According to PET-OMat-S+D3(BJ) (machine-learned potential), Li2TaSbO6 (space group R3) has a V/N of 10.5 Å^3/atom. At the DFT-PBEsol level, Mn (space group Im-3m) shows a ρ of 8.785 g/cc, a mean nearest-neighbour (NN) spacing of 2.381 Å, a cell parameter a of 2.749 Å and a minimum Mn–neighbor distance d_min of 2.381 Å. In experiments on Mn (I-43m), the density is 7.3 g/cm³ (near STP). According to DFT-PBE, NaCuH2S2 (space group Pccm) (+1% biaxial strain in the (010) plane) (remark: doubtful) has a directional harmonic mean hole mass ⟨1/mh*⟩⁻¹ of 1.629 m₀. According to vdW-DF-C09, SrCaSn2O6 (space group I-42m) has an electron effective mass of 0.29 m₀.